DFT results

Calculations on the intermetallic RuFe(110) surface (Pm-3m) (film 4.2 angstroms in thickness) with PBE yield a surface energy of 2.24 J/m2.